{"formula": "melt-quenched amorphous Si22.3Y14.2Al1.9O47.4N14.2", "xc": "r2SCAN", "remark": "a learned potential made the glass", "formation energy [eV/atom]": -2.796}
{"formula": "non-crystalline Si0.49Al0.45Ti0.06O0.963N0.542", "xc": "r2SCAN", "remark": "a learned potential made the glass", "formation energy [eV/atom]": -2.279}
{"formula": "amorphous Al67Sc24Si9 oxide", "xc": "r2SCAN", "remark": "a learned potential made the glass", "formation energy [eV/atom]": -3.231}
{"formula": "amorphous Al45Si44Sc11 oxynitride with 30% N", "xc": "r2SCAN", "remark": "a learned potential made the glass", "formation energy [eV/atom]": -2.471}
{"formula": "melt-quenched amorphous Si-Ta-O (cation ratio Si:Ta = 65:35)", "xc": "r2SCAN", "remark": "a learned potential made the glass", "formation energy [eV/atom]": -2.921}
{"formula": "melt-quenched amorphous La-Si-Y-O (cation ratio La:Si:Y = 43:43:14)", "xc": "r2SCAN", "remark": "a learned potential made the glass", "formation energy [eV/atom]": -3.429}
{"formula": "melt-quenched amorphous Al16.9Si14.7Ta5.1O55.1N8.2", "xc": "r2SCAN", "remark": "a learned potential made the glass", "formation energy [eV/atom]": -2.726}
{"formula": "amorphous Si92La8 oxide", "xc": "r2SCAN", "remark": "a learned potential made the glass", "formation energy [eV/atom]": -2.967}
{"formula": "melt-quenched amorphous Al-La-Si-Y-O (cation ratio Al:La:Si:Y = 68:15:9:8)", "xc": "r2SCAN", "remark": "a learned potential made the glass", "formation energy [eV/atom]": -3.267}
{"formula": "melt-quenched amorphous germanium-arsenic-sulfur (38 at.% Ge, 15 at.% As and 47 at.% S)", "xc": "r2SCAN+D3", "remark": "a learned potential made the glass", "formation energy [eV/atom]": -0.154}
{"formula": "melt-quenched amorphous Si23.9Ta7.6Al3.1O52.9N12.4", "xc": "r2SCAN", "remark": "a learned potential made the glass", "formation energy [eV/atom]": -2.495}
{"formula": "melt-quenched amorphous Al-Si-Ti-O (cation ratio Al:Si:Ti = 74:19:7)", "xc": "r2SCAN", "remark": "a learned potential made the glass", "formation energy [eV/atom]": -3.070}
{"formula": "melt-quenched amorphous silicon-antimony-sulfur (12 at.% Si, 24 at.% Sb and 64 at.% S)", "xc": "r2SCAN+D3", "remark": "a learned potential made the glass", "formation energy [eV/atom]": -0.372}
{"formula": "melt-quenched amorphous germanium-selenium-sulfur (18 at.% Ge, 65.6 at.% Se and 16.4 at.% S)", "xc": "r2SCAN+D3", "remark": "a learned potential made the glass", "formation energy [eV/atom]": -0.089}
{"formula": "melt-quenched amorphous Si23.8Al12.3O59.4N4.5", "xc": "r2SCAN", "remark": "a learned potential made the glass", "formation energy [eV/atom]": -2.793}
{"formula": "melt-quenched amorphous Si27.5Al6.3La5.5O36.4N24.3", "xc": "r2SCAN", "remark": "a learned potential made the glass", "formation energy [eV/atom]": -2.255}
{"formula": "melt-quenched amorphous silicon-arsenic-antimony-selenium-sulfur (6 at.% Si, 11 at.% As, 13 at.% Sb, 16.1 at.% Se and 53.9 at.% S)", "xc": "r2SCAN+D3", "remark": "a learned potential made the glass", "formation energy [eV/atom]": -0.169}
{"formula": "melt-quenched amorphous germanium-antimony-tellurium (23 at.% Ge, 18 at.% Sb and 59 at.% Te)", "xc": "r2SCAN+D3", "remark": "a learned potential made the glass", "formation energy [eV/atom]": 0.019}
{"formula": "melt-quenched amorphous La20.2Si14.2Al5.1O48.3N12.1", "xc": "r2SCAN", "remark": "a learned potential made the glass", "formation energy [eV/atom]": -2.965}
{"formula": "melt-quenched amorphous La/Y-doped SiO2 (15 cation % La and 9 cation % Y)", "xc": "r2SCAN", "remark": "a learned potential made the glass", "formation energy [eV/atom]": -3.101}
{"formula": "amorphous Si84Ti10Y6 oxynitride with 28% N", "xc": "r2SCAN", "remark": "a learned potential made the glass", "formation energy [eV/atom]": -2.371}
{"formula": "amorphous Ge38Ga6S33Se23", "xc": "r2SCAN+D3", "remark": "a learned potential made the glass", "formation energy [eV/atom]": -0.258}
{"formula": "amorphous Si61Mg39 oxide", "xc": "r2SCAN", "remark": "a learned potential made the glass", "formation energy [eV/atom]": -2.913}
{"formula": "melt-quenched amorphous germanium-silicon-selenium (13 at.% Ge, 10 at.% Si and 77 at.% Se)", "xc": "r2SCAN+D3", "remark": "a learned potential made the glass", "formation energy [eV/atom]": -0.173}
{"formula": "melt-quenched amorphous Si-Al-Y-O (cation ratio Si:Al:Y = 57:33:10)", "xc": "r2SCAN", "remark": "a learned potential made the glass", "formation energy [eV/atom]": -3.061}
{"formula": "melt-quenched amorphous Sr-Al-Si-Ta-O (cation ratio Sr:Al:Si:Ta = 37:21:21:21)", "xc": "r2SCAN", "remark": "a learned potential made the glass", "formation energy [eV/atom]": -3.158}
{"formula": "melt-quenched amorphous La-Si-Ti-O (cation ratio La:Si:Ti = 55:36:9)", "xc": "r2SCAN", "remark": "a learned potential made the glass", "formation energy [eV/atom]": -3.438}
{"formula": "melt-quenched amorphous germanium-antimony-tellurium-selenium (21 at.% Ge, 14 at.% Sb, 16.9 at.% Te and 48.1 at.% Se)", "xc": "r2SCAN+D3", "remark": "a learned potential made the glass", "formation energy [eV/atom]": -0.136}
{"formula": "amorphous Si57Ta20Mg15Al8 oxynitride with 26% N", "xc": "r2SCAN", "remark": "a learned potential made the glass", "formation energy [eV/atom]": -2.394}
{"formula": "melt-quenched amorphous Si24.7Sc11.7Ti2.7O37.7N23.1", "xc": "r2SCAN", "remark": "a learned potential made the glass", "formation energy [eV/atom]": -2.383}
{"formula": "melt-quenched amorphous Al-La-Ta-Si-O (cation ratio Al:La:Ta:Si = 52:29:10:9)", "xc": "r2SCAN", "remark": "a learned potential made the glass", "formation energy [eV/atom]": -3.298}
{"formula": "melt-quenched amorphous Si-Sr-Ti-O (cation ratio Si:Sr:Ti = 75:19:6)", "xc": "r2SCAN", "remark": "a learned potential made the glass", "formation energy [eV/atom]": -3.005}